Within PBEsol, potassium iridium sulfide (KIrS2) (R3m) is found to have a C13 of 40.80 GPa, a C33 of 97.60 GPa, a C44 of 29.38 GPa, a νH of 0.277, a speed of sound (longitudinal, polycrystalline) of 4.570 km s⁻¹ and a polycrystalline transverse sound velocity of 2.537 km s⁻¹.
Within PBEsol, Co7Cu intermetallic (R-3m) is found to have a C13 of 123.0 GPa, a C33 of 425.4 GPa, a C44 of 92.21 GPa, a maximum site-projected spin moment of 1.675 μ_B and a νH of 0.298.